Zn4SeTe3 (space group P-43m), neutral Zn interstitial, 32-atom cell / DFT-LDA / computed largest spacing between adjacent energy levels near the Fermi level 0.943 eV / computed HOMO-LUMO energy gap ΔEHL 0.000 eV
Nb3Ge2 (space group P4/mbm), (100) surface, 6.8 Å film / HSE (remark: doubtful: it includes the strain energy of another functional's geometry) / surface energy per unit area 2.43 J/m^2
VFe₂Pt₃ (space group P4/mmm, tetragonal) / r²SCAN / density of states within about 0.4 eV of the Fermi energy 0.659 states/eV per atom / spin polarization near EF -15.51 % / largest on-site spin moment 3.171 Bohr magnetons
Zn₆GeO₈ (space group Fm3̄m, cubic) / rigid-ion Morse (force field) / G_VRH 94.59 GPa / Young's modulus E in the Hill approximation 237.8 GPa / elastic tensor component C11 261.8 GPa / elastic tensor component C12 113.7 GPa / elastic tensor component C44 111.4 GPa / highest zone-center phonon frequency of the computed cell 829.3 cm⁻¹
α-Li₂O, beryllium dopant on a lithium site, 1 in every 32 substituted / rSCAN (remark: doubtful: the moment doesn't fit the electron count, so bands are partly filled on this k-mesh) / total spin moment ms of the cell 0.704 Bohr magnetons / largest on-site spin moment 0.006 Bohr magnetons
V₃Pd₄ (space group Cmmm, orthorhombic), platinum dopant on a palladium site (15-fold site), 1 in every 16 substituted / r²SCAN / density of states within about 0.4 eV of the Fermi energy 0.857 states/eV per atom
YRh₂Ga₂ (space group Cmme, orthorhombic), aluminum dopant on a gallium site (4-fold site), 1 in every 12 substituted / PET-OMAD-S (machine-learned potential) / energy of substitution -0.24 eV
BGe₅N₈ (space group P1, triclinic), two dopants in close proximity / PET-OMat-S (machine-learned potential) / pair association energy (negative favors association) 0.841 eV
GaBAs₂ (space group P3m1, trigonal), neutral vacancy on the gallium sublattice (site 1 of 3), 48-atom supercell, referenced to the pure elements / GGA-PBEsol (remark: doubtful) / energy of formation 1.11 eV
TiTaMn₄ (space group F4̄3m, cubic) / GGA-PBEsol / density of states within about 0.4 eV of the Fermi energy 1.374 states/eV per atom / spin polarization near EF 7.07 % / largest on-site spin moment 0.543 Bohr magnetons
SrLa₂Ni₉ (space group R3̄m, rhombohedral), neutral vacancy on the nickel sublattice (site 2 of 3), 36-atom supercell / GGA-PBEsol (remark: doubtful: the average over energy may be far from the value at the Fermi level itself, and can even change the other way) / density of states within about 0.4 eV of the Fermi energy 0.965 states/eV per atom
ScHfCoZn (space group P4mm) / PET-OMat-S (machine-learned potential) (remark: without LO-TO splitting) / highest phonon wavenumber at q = 0 (without LO–TO splitting) 230 cm⁻¹
SrZnSb₂ (space group P4/nmm, tetragonal), potassium dopant on a strontium site, 1 in every 8 substituted / optB88-vdW (remark: doubtful: it includes the strain energy of another functional's geometry) / energy of substitution 1.29 eV
Ca2Ag3AuGe2S8 (space group P2) / PET-OMAD-S (machine-learned potential) / atomic volume 21.2 Å^3/atom
K2AgVCl6 (space group P-3m1) / r²SCAN (remark: doubtful: the run may have ended in a false, metastable or unconverged electronic or spin state) / E_f -1.67 eV/atom
Sr2ZnPAs (space group Cmc21) / GGA-PBEsol (remark: without LO-TO splitting) / highest phonon wavenumber at q = 0 (without LO–TO splitting) 260 cm⁻¹
Zn₃HgS₄ (space group P6₃mc, hexagonal) / HSE (remark: doubtful: it includes the strain energy of another functional's geometry) / ΔH_mix relative to ZnS (P63mc) and HgS (P63mc) 9.55 meV per atom
V2TiMoS8 (space group Pmm2), Pb substituting for V (site 2 of 2), 1 in 4 / DFT-LDA / density of states within about 0.4 eV of the Fermi energy 0.596 states/eV per atom / spin polarization near EF 8.94 % / total spin moment ms of the cell 2.59 Bohr magnetons / largest on-site spin moment 0.885 Bohr magnetons
Hf3FePt12 (space group P4/mmm), neutral Pt vacancy (site 5 of 5), 32-atom cell / r²SCAN / average nearest-neighbor outward relaxation at the defect site -0.051 Å / max. displacement of host atoms 0.115 Å
BaTeS₃(001) surface (space group Pnma, orthorhombic), 16.5 Å thick film / HSE / EA 2.56 eV
wolframite-type NiWO₄(010) surface, 11.2 Å thick film / vdW-DF (remark: not the ground state) / magnetization M 0.33 μ_B/atom
Cr₂Ti₃NbN₆ (space group P3m1, trigonal), neutral interstitial oxygen atom, 48-atom supercell, referenced to the pure elements / GGA-PBEsol / energy of formation 2.34 eV
VB2F8 (space group C2/m), O substituting for F (site 3 of 3), 3.12% O / HSE06+D3(BJ) / computed HOMO-LUMO energy gap ΔEHL 2.542 eV / total spin moment ms of the cell 11 Bohr magnetons / largest on-site spin moment 2.736 Bohr magnetons
LaPdSb₂, (100) slab, thickness of about 9 Å, with substitution of the outermost Sb by Bi / r²SCAN / computed bandgap energy 0.00 eV